Simulation summary

r²SCAN+rVV10 run on MoSSe (Se-Mo-S upward) sliding atop MoSSe (S-Mo-Se upward) from AbA BcB to AbA CaC stacking, under a vertical pressure of 8 GPa, sites lettered from the bottom, anions in capitals (remark: not checked against measurements) finished: shear-type domain boundary energy (Frenkel-Kontorova) = 1.728 eV/nm, γ_DW (tensile, Frenkel-Kontorova) = 2.799 eV/nm, FK-model width of a tensile domain boundary = 3.40 nm
GGA-PBEsol run on H in an interstitial site at the Σ5 (210)[001] symmetric tilt grain boundary of fcc Cu, one H atom per 0.14 nm² of boundary, pulled along its normal at 0 K with the lateral lattice held, 30-site bicrystal 3.6 Å across at its narrowest with boundaries 12 Å apart, strain counted from the clean bicrystal's length, tension positive (remark: not fully relaxed) finished: tensile stress at 15.75% strain = 10.0 GPa, tensile stress at 16.5% strain = 11.6 GPa, tensile stress at 30% strain = 11.9 GPa
GGA-PBEsol run on tetragonal (P42/nmc) Hf0.5Zr0.5O2 with S on 1.56% of the anion sites, stress-free, one quasi-random Hf16Zr16O63S cell (remark: the same calculation in r2SCAN+rVV10 missed its lab check; the tetragonal cell is distorted, and is tetragonal only on average; linear only in small fields; functionals disagree widely; the atoms moved further after the cell was relaxed, which leaves some stress) finished: mean strain-clamped static permittivity, electronic plus ionic = 43.0, ε_min^S (static, smallest principal value) = 20.7, intermediate principal clamped static permittivity ε^S = 50.7, greatest principal value of the static relative permittivity tensor at zero strain change = 57.4
RPBE//rev-vdW-DF2 run on the reaction Si2H6* → SiH3SiH2* + H* on Mo(110) precovered with 6.2 I per nm², 1.12 nm² cell (remark: any barrier to entering the layer is left out; the saddle is mainly another motion than the bond's breaking; a reactant or product has no intact minimum) finished: transition-state energy referenced to the vapour-phase reactant = 0.89 eV
r²SCAN molecular dynamics run on hydroxylated monoclinic HfO2(-111), with 2.3 terminal OH and 2.3 bridging OH per nm², one impact of a neutral 50 eV Ar atom, incident along the normal, aimed at a point 0.1 Å from the highest Hf atom, on a line that passes 1.78 Å from O 0.7 Å below the top and 0.10 Å from Hf 1.7 Å below the top, slab at 0 K, depths below the host's highest atom, negative above it (remark: the pseudopotentials make the closest collision's repulsion too high; one trajectory, not a mean) finished: nearest-neighbor distance of the projectile at t = 26.7 fs = 1.67 angstrom, nearest-neighbor distance of the projectile at t = 34.1 fs = 2.69 angstrom, nearest-neighbor distance of the projectile at t = 40.5 fs = 2.91 angstrom, nearest-neighbor distance of the projectile at t = 46.9 fs = 3.11 angstrom
r²SCAN+rVV10 run on a-GeSe2, reaction Se-Se + HBr → Se-Br + H-Se of one molecule with one Se-Se bond, at one 2.35 Å bond picked as typical, with the attacked Se bonded to 1 Se and 1 Ge, and the leaving Se to 1 Se and 1 Ge at an angle of 91° to the bond, before the molecule comes (remark: a learned potential made the glass) finished: net charge on the attacked Se by Bader partitioning = -0.24 e, q_Bader(leaving Se) = -0.24 e
RPBE run on As solute at the Cu(111)∥bcc-Ta(110) CSL interface, one solute atom per 0.78 nm², matched at 14:10 surface cells, rotated by 10.2°, Ta strained by 3.1% and -2.7% (remark: not checked against measurements; an idealized interface, with no sites tried inside the Ta) finished: min E_seg vs. substitutional solute in bulk Cu (E_seg < 0: segregation favored) = -0.60 eV
HSE run on BN (space group F-43m), Cr on B's site, charge -1, spin 2, about Cs symmetry, nucleus: B with 4 N at 1.50 to 1.59 Å, 2.59 Å from the atom with the most spin (remark: in a test radical the isotropic part was over 25% off the all-electron value) finished: isotropic ¹¹B hyperfine coupling constant = 2.32 MHz, ¹¹B anisotropic hyperfine constant b (A∥ = a + 2b) = 1.26 MHz
r²SCAN run on amorphous indium gallium zinc oxide with an atomic ratio of In:Ga:Zn = 1:3:6, O atom (bonded to 2 Ga and 1 Zn; 2.57 Å from the defect) at interstitial H (charge -1; as a hydroxyl; nearest metals Zn at 2.4 Å, In at 2.6 Å, Ga at 2.6 Å, Ga at 2.6 Å and Zn at 2.7 Å) (remark: such values missed their lab check; a learned potential made the glass; metals trap two of the electrons, and in HSE06 such forms are almost never as stable as charge +1) finished: C_Q (e²qQ/h) of ¹⁷O = 5.03 MHz, asymmetry parameter of the nuclear quadrupole interaction = 0.18
r²SCAN run on low quartz (SiO2), (F_O + Hf_Si) complex, net spin 1 μB at charge 0 and 0 μB at charge -1, in a metastable form at charge 0 (remark: one charge is never the lowest (negative U); it has rearranged away from the named sites; such energies were too low in their lab check) finished: vertical transition energy for radiative electron capture, initial charge state 0 = 0.06 eV, Franck-Condon photoionization energy for electron release from charge -1 = 4.84 eV, vertical luminescence energy for valence-band hole capture, initial defect charge -1 = 1.77 eV, vertical hole photoionization energy of the defect in charge state 0 = 6.55 eV
LAK on r²SCAN geometries run on amorphous In2O3, O atom (bonded to 4 In; 2.66 Å from the defect) at an O vacancy holding one H (charge +1; as H on metal; the missing O was bonded to 3 In; nearest metals In at 2.1 Å, In at 2.2 Å, In at 2.3 Å, In at 3.1 Å and In at 3.2 Å) (remark: such values missed their lab check; a learned potential made the glass) finished: C_Q (e²qQ/h) of ¹⁷O = 1.81 MHz
RPBE//r²SCAN+rVV10 run on CuCl(110), reaction Cu* + Cl* + CO(g) → Cu vacancy + CuCl(CO)(g) at a top Cu atom (originally bonded to 3 Cl), 1.60 nm² cell (remark: not checked against measurements; the whole slab distorted, so it may not be the real surface) finished: net reaction energy per atom removed = -0.36 eV
r²SCAN run on chlorine interstitial defect in a-In-Zn-O, In/Zn = 2/1, mean over sites (remark: a learned potential made the glass; not checked against measurements; a lower hop is often missed; one hop doesn't show how mobile it is) finished: lowest single-hop migration barrier of Cl, charge -1 = 1.45 eV
HSE run on N on O's site near the interface of amorphous HfO2 on amorphous InGa3Zn2O8, 5.5 Å into the amorphous HfO2 from interface 1, at a site bonded to 4 Hf (remark: one site in one model; one charge is only metastable; includes a wider rearrangement of the stack; this method missed its lab check) finished: thermodynamic charge-state transition energy (+2/+1) measured from the valence band top of amorphous InGa3Zn2O8 = 3.02 eV, trap depth below the conduction band of amorphous InGa3Zn2O8, +2/+1 transition = -0.16 eV, thermodynamic charge-state transition energy (+2/+1) measured from the valence band top of amorphous HfO2 = 2.49 eV, trap depth below the conduction band of amorphous HfO2, +2/+1 transition = 3.06 eV
HSE06 ΔSCF run on fully strained Si0.5Ge0.5 epilayer on (001)-oriented silicon, Ge atom (bonded to 3 Si at 2.41 to 2.65 Å and 1 Ge at 2.45 Å; 2.1 Å from the defect's centre; 0.9 Å into the Si0.5Ge0.5 from the interface) at a Ge vacancy (charge -2; 2.1 Å into the Si0.5Ge0.5 from the interface) in a stack (remark: atoms' shifts narrowly missed their lab check; one small model of the interface) finished: Ge 2p core-level shift relative to the mean binding energy inside defect-free Si0.5Ge0.5 = -0.86 eV
r²SCAN run on Ga-Zn-O in the amorphous phase (Ga:Zn at. ratio 1:2), O atom (bonded to 2 Ga and 1 Zn; 2.46 Å from the defect) at an O vacancy with one H 3.9 Å away (charge -1; as H on metal; the missing O was bonded to 1 Ga and 3 Zn; the metals nearest to the vacant site are Zn at 1.5 Å, Zn at 1.6 Å, Zn at 1.8 Å, Zn at 2.0 Å and Zn at 3.3 Å) (remark: not checked against measurements; a learned potential made the glass; metals trap two of the electrons, and in HSE06 such forms are almost never as stable as charge +1; without the cell's charged background, about 0.2 eV higher per unit of positive charge; with the core hole its sign may differ) finished: initial-state O 1s core-level binding energy shift relative to the O average in the defect-free film = 0.00 eV, initial-state O 1s core-level binding energy shift relative to the same atom in the defect-free structure = -0.09 eV